Relaxed structures from a DFT study of interstitial H in amorphous In-Hf-Zn oxide (In:Hf:Zn = 3:1:2)

They can include metastable forms and reference structures, such as a clean host or a free molecule. Learned potentials proposed many of the starting structures, and made any amorphous part.

A periodic cell (HHf10In30O85Zn20, charge +1), relaxed in r2SCAN:
146
Lattice="12.2939 0 0 0 12.2939 0 0 0 12.2939" pbc="T T T"
In 11.774 1.607 0.046
Zn 2.302 8.249 0.149
O 4.002 9.283 0.207
In 5.25 2.114 0.395
O 5.041 4.305 0.45
O 3.144 1.391 0.64
O 2.08 4.512 0.606
O 8.217 5.226 0.589
In 7.065 11.192 0.645
O 11.47 6.641 0.678
In 3.534 11.436 0.669
O 7.277 9.108 1.019
Zn 11.754 10.751 1.031
In 8.438 3.235 1.326
O 5.41 12.252 1.324
In 5.528 7.868 1.449
Zn 2.188 2.753 1.603
O 11.246 0.302 1.721
Zn 9.341 0.193 1.842
O 0.177 2.646 1.833
O 3.843 6.479 1.791
O 1.323 7.848 1.818
In 1.92 5.756 2.329
O 8.221 1.602 2.515
O 5.464 2.569 2.486
Hf 11.489 7.627 2.477
O 9.481 7.703 2.461
O 2.749 10.756 2.457
In 4.965 4.707 2.589
O 6.555 6.33 2.643
O 11.608 9.659 2.615
O 8.236 11.103 2.714
Zn 8.54 5.981 2.855
O 2.886 3.969 3.046
Zn 11.496 4.059 2.963
O 9.563 4.199 2.957
Zn 8.311 9.183 2.959
In 2.766 8.642 3.137
Zn 5.325 0.82 3.166
O 0.003 5.788 3.317
O 4.82 8.631 3.303
Hf 12.132 1.211 3.376
O 2.066 1.233 3.572
H 6.527 3.013 3.623
O 2.349 6.851 4.233
Hf 2.461 11.685 4.232
O 0.352 11.768 4.227
O 10.362 1.021 4.289
In 8.862 2.497 4.343
O 7.064 3.522 4.294
O 12.285 2.971 4.46
O 4.771 11.827 4.486
Zn 8.864 11.906 4.457
O 11.772 7.958 4.6
O 1.675 9.681 4.63
Zn 5.359 9.951 4.604
O 4.979 5.144 4.664
In 6.346 6.892 4.722
O 7.102 8.983 4.696
Hf 11.715 10.004 4.653
In 2.658 2.904 4.782
O 8.381 6.423 4.831
O 9.782 10.335 5.141
Hf 0.629 6.461 5.38
O 4.527 2.084 5.484
O 7.859 0.834 5.618
Zn 3.591 6.165 5.581
In 5.842 3.663 6.011
O 2.052 4.867 5.955
O 4.016 9.502 6.11
O 9.515 3.269 6.209
In 9.225 5.381 6.307
O 2.356 11.619 6.254
In 5.775 0.403 6.351
In 11.589 2.751 6.383
O 11.491 5.431 6.375
In 8.272 9.435 6.385
O 1.678 2.254 6.54
O 5.14 6.966 6.531
Hf 2.075 9.594 6.691
O 12.272 10.142 6.694
O 1.503 7.596 6.83
O 7.102 4.933 7.145
O 6.807 10.972 7.149
O 10.834 1.075 7.461
O 9.702 8.461 7.522
In 8.677 1.458 7.572
O 6.468 2.128 7.598
O 4.247 4.146 7.591
In 2.534 0.726 7.712
In 5.078 8.776 7.686
Zn 11.715 11.726 7.739
Hf 2.172 3.914 7.763
O 7.131 8.634 8.111
Zn 11.439 8.944 8.063
O 4.535 0.406 8.18
O 0.045 3.44 8.226
O 9.561 5.73 8.342
In 5.509 5.806 8.406
In 11.616 5.486 8.564
O 2.094 9.641 8.733
Zn 8.073 4.471 8.848
O 0.937 0.195 8.908
O 2.885 2.461 9.043
Hf 4.975 2.534 8.974
O 1.624 5.36 9.014
O 4.175 7.367 9.091
O 8.811 2.811 9.181
O 12.12 7.514 9.207
In 8.671 7.563 9.157
Hf 7.143 10.635 9.25
O 8.474 12.239 9.185
Zn 11.989 1.834 9.349
In 2.022 7.496 9.266
O 5.144 9.913 9.445
O 11.503 10.502 9.369
O 7.247 6.081 9.717
O 5.54 4.187 9.897
Zn 4.674 11.829 10.037
O 8.5 9.57 10.267
Hf 1.131 10.876 10.292
O 10.742 0.939 10.587
O 11.571 5.105 10.61
O 4.77 1.555 10.703
In 9.994 11.173 10.673
Zn 4.797 8.491 10.767
In 8.73 1.662 10.88
O 6.4 11.456 10.95
O 2.93 11.724 10.911
Zn 2.618 1.518 11.007
O 0.898 2.496 10.999
In 1.197 4.658 11.085
O 9.562 7.192 11.071
O 2.327 6.652 11.24
O 1.037 9.074 11.228
In 11.563 7.955 11.258
In 6.581 5.136 11.526
O 5.474 6.979 11.814
O 0.39 11.751 11.939
O 7.211 2.644 11.983
In 10.113 5.279 12.015
Zn 3.774 5.739 12.208
Zn 8.77 8.624 12.178
O 10.525 9.649 12.156
O 8.81 12.186 12.223
O 10.078 3.064 12.286

A periodic cell (HHf10In30O85Zn20, charge +1), relaxed in HSE06:
146
Lattice="12.2939 0 0 0 12.2939 0 0 0 12.2939" pbc="T T T"
In 11.767 1.615 0.049
Zn 2.289 8.252 0.14
O 3.985 9.289 0.2
In 5.258 2.121 0.393
O 5.062 4.308 0.449
O 8.213 5.21 0.534
O 2.074 4.538 0.614
In 7.059 11.188 0.613
O 3.162 1.399 0.657
O 11.454 6.669 0.659
In 3.537 11.434 0.679
O 7.27 9.116 1.006
Zn 11.738 10.762 1.018
In 8.449 3.245 1.308
O 5.415 12.236 1.306
In 5.531 7.865 1.467
Zn 2.187 2.766 1.604
O 11.234 0.312 1.712
Zn 9.322 0.199 1.83
O 0.177 2.641 1.836
O 3.87 6.454 1.811
O 1.344 7.833 1.826
In 1.949 5.76 2.354
O 8.237 1.631 2.51
O 5.465 2.566 2.484
Hf 11.502 7.626 2.474
O 9.497 7.705 2.49
O 2.726 10.785 2.455
In 4.982 4.698 2.591
O 11.624 9.652 2.609
O 6.567 6.342 2.672
O 8.228 11.11 2.713
O 9.559 4.208 2.94
Zn 8.559 5.99 2.886
Zn 11.495 4.065 2.972
Zn 8.311 9.191 2.955
Zn 5.346 0.795 3.139
O 2.896 3.969 3.059
In 2.75 8.666 3.137
O 4.788 8.7 3.246
O 0.022 5.788 3.312
Hf 12.125 1.209 3.372
O 2.051 1.24 3.596
H 6.534 2.999 3.63
O 2.363 6.869 4.238
Hf 2.454 11.692 4.24
O 0.349 11.767 4.227
O 10.35 1.009 4.271
In 8.87 2.495 4.338
O 7.064 3.49 4.31
O 12.242 2.955 4.469
O 4.779 11.831 4.493
Zn 8.867 11.903 4.461
O 11.794 7.961 4.591
O 1.683 9.692 4.639
Zn 5.349 9.932 4.617
Hf 11.716 10.001 4.649
O 5.005 5.13 4.663
O 7.09 8.95 4.712
In 2.685 2.894 4.784
In 6.39 6.846 4.763
O 8.407 6.402 4.864
O 9.778 10.316 5.135
Hf 0.644 6.466 5.384
O 4.526 2.087 5.504
O 7.868 0.837 5.633
Zn 3.608 6.152 5.564
In 5.848 3.648 6.016
O 2.059 4.871 5.952
O 4.015 9.496 6.137
O 9.534 3.273 6.191
In 9.257 5.363 6.323
O 2.355 11.618 6.264
In 5.778 0.404 6.353
In 11.584 2.718 6.389
O 11.5 5.476 6.401
In 8.271 9.429 6.379
O 1.69 2.259 6.531
O 5.154 6.955 6.527
Hf 2.071 9.598 6.704
O 12.268 10.134 6.692
O 1.514 7.598 6.835
O 7.092 4.926 7.136
O 6.824 10.983 7.139
O 10.821 1.06 7.44
O 9.69 8.473 7.536
In 8.675 1.433 7.577
O 6.456 2.117 7.595
O 4.243 4.149 7.601
In 2.534 0.734 7.706
In 5.077 8.75 7.691
Zn 11.721 11.724 7.748
Hf 2.163 3.912 7.758
O 7.128 8.641 8.093
Zn 11.435 8.94 8.071
O 4.527 0.411 8.179
O 0.038 3.436 8.21
O 9.558 5.719 8.349
In 5.506 5.791 8.397
In 11.612 5.485 8.577
O 2.074 9.619 8.746
Zn 8.054 4.461 8.835
O 0.947 0.197 8.906
O 2.881 2.463 9.03
Hf 4.968 2.531 8.971
O 1.613 5.347 9.024
O 4.173 7.349 9.079
In 8.659 7.559 9.143
O 8.772 2.787 9.173
O 12.124 7.508 9.223
Hf 7.137 10.629 9.231
O 8.489 12.217 9.178
In 2.021 7.475 9.252
Zn 12.017 1.841 9.372
O 5.145 9.9 9.432
O 11.498 10.509 9.376
O 7.232 6.096 9.701
O 5.576 4.176 9.884
Zn 4.66 11.823 10.035
O 8.489 9.569 10.254
Hf 1.121 10.88 10.305
O 10.737 0.953 10.59
O 11.566 5.077 10.609
O 4.75 1.569 10.708
In 9.976 11.187 10.653
Zn 4.784 8.494 10.773
In 8.735 1.669 10.883
O 6.393 11.452 10.926
O 2.926 11.718 10.932
Zn 2.624 1.518 11.029
O 0.906 2.508 11.019
O 9.564 7.202 11.047
In 1.188 4.674 11.1
O 2.332 6.658 11.228
In 11.545 7.987 11.252
O 1.005 9.1 11.264
In 6.567 5.166 11.512
O 5.472 6.991 11.833
O 0.384 11.779 11.931
O 7.222 2.598 12.002
In 10.11 5.3 11.999
Zn 8.756 8.643 12.141
O 10.508 9.673 12.135
Zn 3.772 5.744 12.229
O 8.797 12.18 12.209
O 10.085 3.078 12.282

A periodic cell (HHf10In30O85Zn20, charge +1), relaxed in r2SCAN:
146
Lattice="12.2939 0 0 0 12.2939 0 0 0 12.2939" pbc="T T T"
In 11.749 1.57 0.057
O 10.008 3.035 0.081
Zn 2.328 8.261 0.188
O 4.062 9.28 0.231
In 5.195 2.074 0.448
O 5.013 4.274 0.526
O 2.037 4.508 0.607
O 8.202 5.252 0.58
O 3.144 1.345 0.706
O 11.43 6.683 0.684
In 3.569 11.436 0.678
O 7.252 9.209 0.951
Zn 11.71 10.785 1.016
O 5.591 12.148 1.045
In 8.382 3.299 1.454
In 5.511 7.91 1.459
Zn 2.148 2.734 1.629
O 11.08 0.3 1.718
O 0.131 2.618 1.835
O 3.845 6.496 1.825
Zn 9.16 0.123 1.858
O 1.329 7.857 1.852
In 1.907 5.768 2.342
Hf 11.473 7.651 2.488
O 9.441 7.783 2.517
O 2.803 10.739 2.459
O 7.996 1.57 2.565
O 5.427 2.586 2.595
In 4.973 4.742 2.623
O 11.625 9.675 2.598
O 6.603 6.369 2.66
Zn 6.374 0.098 2.901
Zn 8.551 6.053 2.943
Zn 8.188 9.282 2.887
O 2.875 3.987 3.035
Zn 11.47 4.071 2.978
O 9.546 4.287 2.954
O 8.05 11.228 2.971
In 2.792 8.634 3.189
O 12.278 5.8 3.319
Hf 12.034 1.208 3.374
H 4.985 2.227 3.391
O 4.856 8.597 3.383
O 2.025 1.283 3.542
O 0.383 11.799 4.182
Hf 2.52 11.763 4.17
O 10.257 1.004 4.271
O 2.338 6.853 4.265
O 4.956 11.862 4.308
In 8.674 2.407 4.432
O 12.235 2.959 4.449
O 11.767 7.968 4.601
O 7.12 9.021 4.647
O 1.696 9.722 4.628
Hf 11.805 10.014 4.636
O 7.464 4.016 4.734
O 4.971 5.197 4.661
In 6.244 6.996 4.675
Zn 5.404 9.999 4.714
Zn 8.918 11.789 4.712
In 2.555 2.958 4.778
O 8.398 6.746 5.11
O 9.856 10.185 5.142
O 4.483 2.167 5.345
Hf 0.609 6.458 5.407
Zn 3.587 6.193 5.629
O 7.812 0.775 5.669
In 5.817 3.682 5.981
O 2.069 4.892 5.962
In 8.644 8.687 6.073
O 3.993 9.43 6.09
In 8.828 5.093 6.24
O 2.477 11.665 6.192
In 5.627 0.468 6.271
O 9.527 3.123 6.32
In 11.617 2.874 6.423
O 11.576 5.315 6.386
O 1.608 2.304 6.539
O 5.155 6.992 6.555
Hf 2.099 9.636 6.695
O 0.011 10.215 6.699
O 1.437 7.656 6.84
O 6.308 10.94 7.087
O 6.969 4.891 7.314
O 10.928 1.145 7.506
O 6.379 2.107 7.549
In 8.728 1.426 7.581
O 4.215 4.15 7.605
O 9.909 8.293 7.63
In 2.405 0.761 7.699
In 5.171 8.847 7.661
Hf 2.142 3.952 7.798
Zn 11.602 11.712 7.801
O 7.313 8.657 7.91
Zn 11.611 8.931 8.076
O 4.393 0.504 8.151
O 0.051 3.476 8.318
O 9.462 5.596 8.267
In 11.522 5.503 8.549
In 5.437 5.809 8.462
O 8.859 11.833 8.643
O 2.106 9.665 8.746
Hf 7.248 10.654 8.858
O 0.906 0.186 8.963
O 2.827 2.499 9.047
Hf 4.925 2.536 8.974
Zn 8.001 4.418 8.956
O 1.655 5.388 9.066
O 4.183 7.42 9.077
In 8.666 7.492 9.137
O 8.572 2.668 9.273
In 2.043 7.508 9.303
O 12.163 7.476 9.272
Zn 11.951 1.824 9.351
O 11.548 10.454 9.416
O 5.313 9.853 9.55
O 7.216 6.105 9.778
O 5.507 4.194 9.936
Zn 4.666 11.808 9.857
Hf 1.163 10.895 10.333
O 6.593 11.952 10.328
O 8.288 9.669 10.421
O 10.66 0.932 10.596
O 11.509 5.042 10.608
In 9.948 11.156 10.581
O 4.664 1.621 10.741
Zn 4.841 8.419 10.766
O 3 11.687 10.909
Zn 2.622 1.519 11.03
O 0.881 2.465 11.035
O 9.582 7.221 11.035
In 8.715 1.745 11.076
In 1.16 4.638 11.071
O 2.344 6.675 11.28
In 11.578 8.002 11.27
O 1.06 9.107 11.286
In 6.542 5.107 11.569
O 5.455 6.943 11.867
In 10.089 5.301 12.03
O 0.423 11.803 11.982
O 7.149 2.679 12.139
O 10.509 9.685 12.13
Zn 8.775 8.616 12.159
In 6.96 11.032 12.157
O 8.732 12.154 12.198
Zn 3.741 5.708 12.252

A periodic cell (HHf10In30O85Zn20, charge +1), relaxed in HSE06:
146
Lattice="12.2939 0 0 0 12.2939 0 0 0 12.2939" pbc="T T T"
In 11.751 1.569 0.062
O 10.012 3.035 0.088
Zn 2.315 8.276 0.182
O 4.054 9.295 0.233
In 5.197 2.095 0.438
O 5.025 4.294 0.497
O 8.193 5.22 0.526
O 2.024 4.54 0.601
O 3.157 1.364 0.715
O 11.422 6.697 0.674
In 3.563 11.453 0.695
O 7.248 9.223 0.927
Zn 11.691 10.787 1.002
O 5.569 12.162 1.087
In 8.379 3.295 1.449
In 5.497 7.929 1.454
Zn 2.14 2.756 1.621
O 11.081 0.304 1.715
O 0.13 2.611 1.84
O 3.851 6.493 1.821
Zn 9.16 0.149 1.864
O 1.347 7.854 1.864
In 1.92 5.777 2.35
Hf 11.485 7.645 2.488
O 9.458 7.778 2.542
O 2.804 10.761 2.471
O 7.998 1.585 2.587
O 5.436 2.65 2.568
In 4.973 4.767 2.599
O 11.632 9.665 2.595
O 6.605 6.389 2.651
Zn 6.375 0.077 2.931
O 9.535 4.306 2.918
Zn 8.197 9.276 2.884
O 2.872 3.995 3.036
Zn 11.457 4.077 2.988
Zn 8.555 6.06 2.955
O 8.055 11.226 2.962
In 2.786 8.648 3.197
O 0 5.797 3.315
Hf 12.032 1.21 3.376
H 5.036 2.272 3.371
O 4.841 8.617 3.36
O 2.005 1.289 3.577
O 0.376 11.79 4.182
Hf 2.493 11.762 4.187
O 10.246 0.98 4.253
O 2.352 6.862 4.263
O 4.986 11.861 4.342
In 8.68 2.383 4.453
O 12.176 2.946 4.459
O 5 5.189 4.64
O 11.789 7.961 4.595
O 7.121 8.997 4.642
O 1.699 9.726 4.638
Hf 11.805 10.001 4.633
In 6.261 6.984 4.668
Zn 5.403 9.986 4.726
Zn 8.924 11.775 4.714
In 2.599 2.956 4.776
O 7.484 3.987 4.761
O 8.393 6.725 5.128
O 9.854 10.159 5.139
O 4.505 2.171 5.334
Hf 0.632 6.455 5.41
Zn 3.608 6.18 5.607
O 7.837 0.769 5.699
In 5.822 3.676 5.976
O 2.094 4.888 5.952
In 8.645 8.666 6.067
O 3.988 9.43 6.107
O 2.464 11.662 6.208
In 5.647 0.464 6.288
O 9.538 3.123 6.329
In 8.799 5.071 6.253
In 11.616 2.873 6.436
O 11.628 5.322 6.42
O 1.628 2.312 6.526
O 5.173 6.984 6.53
Hf 2.095 9.633 6.71
O 0.01 10.2 6.696
O 1.458 7.648 6.844
O 6.316 10.947 7.093
O 6.954 4.881 7.311
O 10.932 1.137 7.503
O 6.361 2.109 7.539
In 8.746 1.421 7.599
O 4.212 4.154 7.612
O 9.906 8.275 7.619
In 5.181 8.817 7.641
In 2.415 0.775 7.692
Hf 2.135 3.954 7.793
Zn 11.643 11.717 7.795
O 7.313 8.655 7.874
Zn 11.594 8.93 8.093
O 4.389 0.505 8.159
O 0.053 3.468 8.316
O 9.454 5.586 8.26
In 5.436 5.801 8.45
In 11.507 5.498 8.56
O 8.809 11.866 8.694
O 2.079 9.639 8.762
Hf 7.226 10.631 8.873
O 0.93 0.186 8.958
O 2.828 2.505 9.036
Hf 4.922 2.538 8.97
Zn 7.982 4.418 8.959
O 4.176 7.392 9.048
O 1.652 5.369 9.085
In 8.664 7.503 9.126
O 8.551 2.659 9.278
In 2.04 7.482 9.28
O 12.163 7.467 9.285
Zn 11.97 1.819 9.364
O 11.542 10.473 9.412
O 5.29 9.82 9.503
O 7.203 6.135 9.757
O 5.561 4.185 9.918
Zn 4.64 11.778 9.852
O 8.341 9.61 10.325
Hf 1.148 10.895 10.346
O 6.543 11.857 10.384
O 10.664 0.936 10.604
O 11.499 5.023 10.609
In 9.927 11.166 10.556
O 4.661 1.632 10.741
Zn 4.814 8.417 10.75
O 2.991 11.679 10.933
Zn 2.628 1.517 11.039
O 9.584 7.212 11.023
In 8.74 1.763 11.082
O 0.886 2.472 11.054
In 1.144 4.639 11.075
O 2.35 6.705 11.263
In 11.56 8.015 11.267
O 1.014 9.137 11.331
In 6.531 5.154 11.551
O 5.454 6.968 11.871
In 10.087 5.312 12.028
O 0.422 11.826 11.981
Zn 8.756 8.641 12.1
O 10.49 9.703 12.104
O 7.163 2.616 12.167
Zn 3.731 5.723 12.249
In 6.947 11.079 12.237
O 8.73 12.154 12.187

A periodic cell (HHf10In30O85Zn20, charge +1), relaxed in r2SCAN:
146
Lattice="12.2939 0 0 0 12.2939 0 0 0 12.2939" pbc="T T T"
In 11.748 1.579 0.058
O 10.028 3.068 0.057
Zn 2.323 8.244 0.189
O 4.061 9.254 0.236
In 5.215 2.042 0.416
O 5.047 4.233 0.606
O 2.054 4.506 0.614
O 8.213 5.293 0.565
O 3.142 1.337 0.705
O 11.417 6.717 0.675
In 3.57 11.42 0.674
O 7.248 9.203 0.962
Zn 11.707 10.799 1.019
O 5.587 12.126 0.995
In 8.428 3.355 1.435
In 5.514 7.899 1.461
Zn 2.14 2.724 1.616
O 11.062 0.31 1.717
O 0.13 2.62 1.838
O 3.868 6.471 1.846
Zn 9.132 0.144 1.853
O 1.342 7.84 1.856
In 1.935 5.752 2.364
O 8.031 1.648 2.531
Hf 11.478 7.662 2.485
O 9.444 7.831 2.526
O 2.8 10.733 2.457
O 5.396 2.26 2.63
O 11.649 9.68 2.592
In 5.005 4.721 2.656
O 6.611 6.366 2.672
Zn 6.296 0.281 2.885
Zn 8.16 9.34 2.881
O 2.93 3.945 3.034
Zn 11.473 4.08 2.986
O 9.556 4.34 2.963
Zn 8.565 6.104 2.96
O 7.975 11.299 2.969
H 4.562 2.063 3.083
In 2.79 8.636 3.192
O 0.003 5.804 3.314
Hf 12.022 1.203 3.375
O 4.857 8.588 3.393
O 2.04 1.279 3.54
O 0.378 11.806 4.184
Hf 2.545 11.763 4.176
O 10.247 1.012 4.272
O 2.35 6.849 4.271
O 4.874 11.87 4.33
In 8.665 2.415 4.426
O 12.243 2.96 4.447
O 11.765 7.974 4.599
O 7.113 9.048 4.65
O 1.695 9.725 4.63
Hf 11.803 10.026 4.634
O 7.422 4.001 4.718
O 4.969 5.188 4.671
In 6.224 7.022 4.672
Zn 5.393 10.023 4.702
Zn 8.882 11.799 4.699
In 2.51 2.957 4.795
O 8.378 6.759 5.112
O 9.844 10.201 5.114
Hf 0.609 6.468 5.405
O 4.385 2.163 5.501
Zn 3.585 6.19 5.648
O 7.784 0.79 5.662
In 5.792 3.661 5.989
O 2.067 4.887 5.955
In 8.64 8.706 6.066
O 3.989 9.438 6.099
In 8.793 5.094 6.226
O 2.45 11.667 6.2
In 5.589 0.469 6.288
O 9.514 3.137 6.306
In 11.605 2.883 6.426
O 11.588 5.317 6.384
O 1.553 2.31 6.555
O 5.154 6.998 6.557
Hf 2.094 9.643 6.697
O 12.291 10.219 6.697
O 1.439 7.658 6.838
O 6.296 10.949 7.096
O 6.952 4.878 7.315
O 10.912 1.152 7.501
In 8.714 1.424 7.573
O 6.375 2.105 7.57
O 4.2 4.181 7.628
O 9.9 8.303 7.622
In 2.393 0.774 7.691
In 5.167 8.855 7.67
Hf 2.126 3.959 7.8
Zn 11.589 11.72 7.803
O 7.311 8.667 7.921
Zn 11.603 8.94 8.07
O 4.373 0.501 8.168
O 9.457 5.6 8.248
O 0.031 3.489 8.329
In 11.52 5.516 8.543
In 5.428 5.809 8.476
O 8.867 11.826 8.634
O 2.1 9.67 8.747
Zn 8.006 4.414 8.946
Hf 7.243 10.67 8.863
O 0.896 0.192 8.964
O 2.81 2.504 9.04
Hf 4.905 2.544 8.97
O 1.646 5.4 9.059
O 4.181 7.427 9.08
In 8.656 7.478 9.117
Zn 11.944 1.834 9.349
O 8.59 2.672 9.261
In 2.04 7.515 9.309
O 12.16 7.49 9.264
O 11.539 10.455 9.421
O 5.317 9.849 9.57
O 7.215 6.085 9.777
Zn 4.66 11.803 9.86
O 5.463 4.199 9.967
Hf 1.158 10.901 10.33
O 6.588 11.982 10.307
O 8.254 9.716 10.471
O 10.66 0.942 10.597
O 11.523 5.076 10.605
In 9.944 11.17 10.588
O 4.645 1.627 10.733
Zn 4.836 8.403 10.776
O 2.995 11.681 10.912
Zn 2.611 1.514 11.037
O 0.882 2.479 11.041
O 9.577 7.25 11.011
In 8.719 1.76 11.07
In 1.168 4.652 11.075
O 2.356 6.66 11.281
In 11.573 8.03 11.256
O 1.07 9.106 11.282
In 6.544 5.079 11.576
O 5.448 6.909 11.873
In 10.094 5.335 12.008
O 0.417 11.811 11.979
O 7.163 2.721 12.121
O 10.506 9.7 12.134
In 6.968 11.021 12.13
Zn 8.776 8.62 12.172
O 8.722 12.177 12.193
Zn 3.755 5.69 12.28

A periodic cell (HHf10In30O85Zn20, charge +1), relaxed in HSE06:
146
Lattice="12.2939 0 0 0 12.2939 0 0 0 12.2939" pbc="T T T"
In 11.74 1.572 0.06
O 9.997 3.055 0.057
Zn 2.301 8.273 0.18
O 4.033 9.292 0.224
In 5.195 2.097 0.442
O 5.003 4.301 0.501
O 2.01 4.538 0.603
O 8.199 5.263 0.569
O 3.159 1.361 0.732
O 11.401 6.701 0.67
In 3.57 11.448 0.69
O 7.225 9.226 0.962
Zn 11.693 10.793 1.019
O 5.588 12.134 1.041
In 8.386 3.272 1.439
In 5.473 7.949 1.456
Zn 2.131 2.756 1.624
O 11.064 0.31 1.714
O 0.117 2.612 1.833
O 3.83 6.503 1.816
Zn 9.139 0.138 1.866
O 1.318 7.858 1.856
In 1.904 5.781 2.345
Hf 11.469 7.651 2.49
O 9.432 7.785 2.491
O 2.763 10.777 2.452
O 7.994 1.585 2.578
O 5.443 2.677 2.552
In 4.951 4.781 2.603
Zn 8.513 6.053 2.62
O 11.614 9.669 2.607
O 6.577 6.406 2.654
O 9.527 4.326 2.871
Zn 8.151 9.266 2.898
Zn 6.338 12.268 2.903
O 2.864 4.004 3.035
Zn 11.441 4.086 2.982
O 8.047 11.221 2.985
In 2.76 8.661 3.181
O 12.285 5.803 3.312
O 4.804 8.668 3.324
Hf 12.016 1.214 3.376
H 5.089 2.275 3.364
O 1.989 1.298 3.579
O 0.359 11.795 4.183
Hf 2.478 11.767 4.179
O 10.231 0.981 4.255
O 2.346 6.874 4.257
O 4.961 11.84 4.337
In 8.657 2.376 4.449
O 12.149 2.953 4.449
O 5.007 5.194 4.648
O 11.776 7.963 4.595
O 1.689 9.731 4.641
Hf 11.794 10.004 4.645
In 6.346 6.923 4.709
O 7.101 8.987 4.662
Zn 5.372 9.954 4.731
Zn 8.917 11.777 4.718
In 2.614 2.958 4.77
O 7.486 3.997 4.765
O 8.405 6.775 5.248
O 9.848 10.167 5.167
O 4.517 2.168 5.312
Hf 0.631 6.459 5.405
Zn 3.62 6.21 5.593
O 7.825 0.767 5.705
O 2.1 4.901 5.941
In 5.825 3.671 5.983
In 8.629 8.703 6.115
O 3.983 9.426 6.133
In 8.818 5.066 6.243
O 2.454 11.665 6.202
In 5.631 0.46 6.283
O 9.535 3.115 6.322
In 11.614 2.872 6.429
O 11.628 5.322 6.417
O 1.623 2.322 6.509
O 5.187 6.992 6.544
Hf 2.089 9.639 6.713
O 0 10.2 6.706
O 1.447 7.654 6.844
O 6.308 10.948 7.106
O 6.957 4.885 7.311
O 10.933 1.137 7.497
O 6.341 2.11 7.536
In 8.755 1.402 7.587
O 4.207 4.152 7.599
In 2.39 0.78 7.685
O 9.89 8.316 7.676
In 5.182 8.825 7.667
Hf 2.133 3.961 7.777
Zn 11.611 11.708 7.811
O 7.315 8.671 7.96
O 4.366 0.509 8.147
Zn 11.603 8.932 8.106
O 0.053 3.466 8.309
O 9.467 5.564 8.268
In 5.43 5.795 8.451
In 11.523 5.496 8.554
O 8.844 11.834 8.671
O 2.072 9.641 8.766
Zn 7.975 4.389 8.941
Hf 7.221 10.665 8.885
O 0.915 0.183 8.957
O 2.811 2.509 9.021
Hf 4.902 2.537 8.968
O 1.647 5.374 9.075
O 4.18 7.397 9.059
In 8.665 7.435 9.115
O 8.542 2.636 9.26
In 2.039 7.486 9.282
O 12.163 7.466 9.292
Zn 11.967 1.821 9.362
O 11.53 10.471 9.434
O 5.285 9.842 9.535
O 7.213 6.088 9.776
Zn 4.62 11.791 9.842
O 5.521 4.193 9.916
O 6.529 11.961 10.326
Hf 1.141 10.901 10.35
O 8.229 9.76 10.513
O 10.654 0.947 10.602
O 11.501 5.03 10.604
In 9.932 11.181 10.591
O 4.63 1.658 10.75
Zn 4.813 8.418 10.761
O 2.98 11.69 10.934
O 9.565 7.242 11.019
Zn 2.618 1.522 11.056
In 8.715 1.765 11.071
O 0.881 2.474 11.053
In 1.147 4.641 11.07
O 2.337 6.699 11.261
In 11.553 8.025 11.268
O 1.01 9.14 11.329
In 6.518 5.129 11.562
O 5.456 6.964 11.876
In 10.087 5.313 12.013
O 0.405 11.831 11.981
O 7.149 2.694 12.134
O 10.494 9.705 12.124
In 6.966 11.041 12.134
Zn 3.726 5.731 12.245
Zn 8.758 8.643 12.159
O 8.709 12.196 12.195
